crystal; space group; theory; longitudinal speed of sound in a polycrystal [km/s]; transverse speed of sound in a polycrystal [km/s]; elastic Debye temperature [K]
Zn7Ir; Fm-3m, cubic; SevenNet-l3i5 (machine-learned potential); 3.569; 0.982; 136.6
Mn4C3O; Cmmm, orthorhombic; DFT-PBEsol; 8.093; 4.419; 719.9